DFT results

Mo2CuGa5 (P-4m2) was studied in DFT-r2SCAN, where its lightness (L*) equals 76, its CIELAB red-green coordinate a* equals 0.00, its b* coordinate in CIELAB colour space equals 0.00 and its metric chroma C*_ab equals 0.00.
Within DFT-r2SCAN, NbFe2Ni8 (#12) is found to have a net spin moment of 0.87 Bohr magnetons per atom.
Nb12Zn3Sn (#47) was studied in DFT-r2SCAN, where its volume equals 17.5 Å^3/atom.
Within DFT-r2SCAN, Y2Cu7 (R-3m) is found to have a real dielectric function ε_1(633 nm) of -10 and an imaginary part of the relative permittivity at 633 nm of 11.
Ag2TeO3 (#12) was studied in r2SCAN+rVV10, where its m*_DOS,h equals 4.7 m₀, its effective density of states in the valence band at room temperature equals 2.6e+20 per cm³ and its valence-band separation E_v1 − E_v2 equals 0.02 eV.
Co3Rh (#221) was studied in r2SCAN+SOC, where its orbital moment of Co for a-axis magnetisation equals 0.078 μ_B and its orbital moment of Rh for a-axis magnetisation equals 0.051 μ_B.
Within DFT-r2SCAN, YbMo2Al4 (#139) is found to have a lightness (L*) of 75, a CIELAB red-green coordinate a* of -2, a b* coordinate in CIELAB colour space of 5 and a metric chroma C*_ab of 6.
Within r2SCAN shifted to the HSE06 gap, Rb2SmTmO4 (#10) is found to have a refractive index in the long-wavelength limit of 1.83, an electronic part of the relative permittivity (ε_el) of 3.37, a real part of the complex refractive index at 589 nm of 1.86, a zero-frequency electronic birefringence Δn(0) of 0.068, an optical anisotropy Δn (589 nm) of 0.073 and a V_d of 41.
AgAu3Zn5 (#193) was studied in DFT-r2SCAN, where its EFG V_zz (Ag) equals -5.66 ×10²¹ V/m² and its Ag-site field-gradient asymmetry parameter equals 0.00.
Hf2NbMn (#123) was studied in DFT-r2SCAN, where its EFG V_zz (Hf) equals 3.00 ×10²¹ V/m², its Hf-site field-gradient asymmetry parameter equals 0.00, its abs(C_Q) for Hf equals 244 MHz, its max. NQR freq. (Hf) equals 52.4 MHz, its EFG V_zz (Nb) equals 2.70 ×10²¹ V/m² and its Nb-site field-gradient asymmetry parameter equals 0.00.
Within DFT-HSE06, GaAl3Sb4 (#215) is found to have a theoretical bandgap energy of 1.12 eV.
Within DFT-r2SCAN, Sc4Ag2GaAl (#166) is found to have an absorptive part of the interband relative permittivity at 3 eV of 10 and an absorptive part of the interband relative permittivity at 5 eV of 7.3.